First-principles data

formula	symmetry	system	observed	method	remark	result
In2Al2NP3	P3m1	neutral In vacancy (next to 3 N and 1 P), 32-atom cell	-	DFT (LDA)	doubtful: the moment doesn't fit the electron count, so bands are partly filled on this k-mesh	total magnetization of the cell 1.448 μB; max. atomic spin moment m$_s$ 0.370 μB
trigonal Pt$_2$BiTe$_3$	P-3m1	neutral Te-on-Bi antisite defect, supercell size: 36 atoms	-	DFT-HSE06	-	DOS near E$_F$ (about ±0.4 eV) 0.307 states/eV per atom
orthorhombic Hf$_2$N	Pnnm	(001) surface, d$_{slab}$ = 4.8 Å	-	DFT-HSE06	doubtful: it includes the strain energy of another functional's geometry	surface energy 2.5 J m⁻²
orthorhombic LaY$_2$Ag$_6$Al$_6$	Fmmm	-	-	DFT-r2SCAN	-	ρ 6.083 g cm⁻³; average distance from each atom to its closest neighbor 2.725 Å; lattice parameter a 6.014 Å; cell length b 11.37 Å; unit-cell edge length c 17.97 Å; mean separation ⟨d⟩ between yttrium and its 16 closest neighbors 3.409 Å
Zn2GeSiAs4	I-4	-	-	MS1	-	hole effective mass (harmonic mean over directions) 0.156 m_e
tetragonal Ba$_2$NiO$_4$	I4/mmm	-	-	DFT (LDA)	doubtful: it includes the strain energy of another functional's geometry	E$_{form}$ -2.3 eV/atom
triclinic Ba$_4$V$_2$Se$_5$S$_3$	P1	-	-	DFT-HSE06	-	net spin moment 0.1 μB per atom
monoclinic Pb$_5$SnS$_6$	C2/m	(010) surface, d$_{slab}$ = 12.5 Å	-	DFT-PBEsol	-	IP 4.2 eV
VOF2	Imm2	sheet, 2 layers	-	rev-vdW-DF2	-	net spin moment 0.2 μB per atom
trigonal SrBi$_2$O$_6$	P-31m	Co on the Bi site, 1 out of 6	undoped SrBi2O6 (P-31m): optical gap 2.0 eV (diffuse reflectance)	PBEsol+SOC	doubtful	calculated widest band gap in the vicinity of the Fermi level 0.867 eV
tetragonal Sc$_4$WRu$_5$	P4/mmm	-	-	SevenNet-l3i5 (machine-learned potential)	-	K$_0$ 160 GPa
Pd7SnSb2	Fmmm	Ge substituting for Sb, 1 in 6	-	DFT-PBEsol	-	DOS near E$_F$ (about ±0.4 eV) 0.326 states/eV per atom
rhombohedral Ba$_3$W$_2$O$_9$	R-3c	As on the W site, 1 out of 4	-	r2SCAN+rVV10	-	total magnetization of the cell 1 μB; max. atomic spin moment m$_s$ 0.167 μB
tetragonal La$_2$Ru$_2$GeSi	P4mm	Al on the Si site, 1 out of 4	-	DFT-r2SCAN	-	lattice parameter a 4.322 Å; unit-cell edge length c 7.109 Å; ⟨d$_{NN}$⟩ (dopant site, 4-fold coordination) 2.517 Å; per-atom volume change ΔV/V$_0$ 1.140 %
rhombohedral Al$_5$As$_3$Sb$_2$	R3m	(11-20) surface, d$_{slab}$ = 4.1 Å	-	HISS+SOC	-	IP 6.1 eV
tetragonal Co$_8$Li$_3$ZnGe$_4$	I4/mmm	-	-	DFT-PBEsol	-	average volume per atom 11 Å3/atom
InMnI$_3$	-	slab model of the (110) surface, slab thickness of about 8 Å, surface indexed in the ordered cell	-	TASK	not the ground state	net spin moment 1.0 μB per atom
monoclinic In$_2$GaP$_2$Sb	Cm	(010) surface, d$_{slab}$ = 8.4 Å	-	SCAN+rVV10	doubtful: it includes the strain energy of another functional's geometry	surface energy 0.6 J m⁻²
monoclinic VPd$_2$NiGe$_2$	P2$_1$/m	-	-	HSEsol	-	calculated bandgap energy 0.0 eV
Ag2PbBr4	C2/m	(110) surface, 12.7 Å film	-	vdW-DF2	-	IP 6.6 eV
tetragonal Ti$_5$MoCo$_4$	P4/mmm	-	-	DFT-r2SCAN	-	lattice parameter a 3.030 Å; unit-cell edge length c 14.65 Å
hexagonal TaMoSi	P-62m	As on the Si site (6-fold site), 1 out of 9	-	DFT-r2SCAN	-	substitution energy E$_{sub}$ 0.7 eV
InTe	R-3m	sheet, 3 layers	-	optB86b-vdW	-	electron band mass 0.11 m_e
cubic TiNbFe$_4$	F-43m	Cu on the Fe site, 1 out of 16	-	DFT (LDA)	doubtful: it includes the strain energy of another functional's geometry	substitution energy E$_{sub}$ 0.4 eV